hexagonal Ru in P6$_{3}$/mmc, Si on one Ru site paired with Cl displaced from the center of a second, vacant Ru site, separated by 3.70 Å, their lattice sites by 4.27 Å, 3 host atoms adjacent to both, 3 Ru around Cl, 96-site supercell | r²SCAN | change in relaxation volume upon pair formation: 0.1 Å^3 | maximum displacement d$_{max}$ of the host atoms: 0.07 Å | net Bader charge of silicon: 0.34 e | nearest Si–Ru separation: 2.64 Å | distance of the silicon atom from its nominal lattice position: 0.00 Å | net Bader charge of chlorine: -0.46 e